{"compound": "VTaO₅", "space_group": "Pnma, No. 62", "system": "germanium substitutional on vanadium, 1/4 substitution", "method": "DFT (r2SCAN)", "lattice constant a [Å]": 11.89, "lattice constant b [Å]": 5.547, "lattice constant c [Å]": 6.973, "mean distance from the doped site to its 4 nearest neighbours [Å]": 1.729, "change in volume per atom [%]": -0.121}
{"compound": "ZrP₂O₆F₂", "space_group": "P3̄m1, No. 164", "system": "ultrathin sheet, 2-layer", "method": "r2SCAN-L", "electron affinity [eV]": 3.47}
{"compound": "Ga₂Cu₃Au₆(100) slab", "space_group": "P1̄, No. 2", "system": "thickness t = 4.6 Å", "method": "DFT (r2SCAN)", "remark": "doubtful", "density of states within about 0.2 eV of the Fermi level [states/eV per atom]": 0.328}
{"compound": "PtSi₂(010) slab", "space_group": "Pnnm, No. 58", "system": "thickness t = 12.0 Å", "method": "hybrid DFT (HSE06)", "density of states within about 0.2 eV of the Fermi level [states/eV per atom]": 0.329}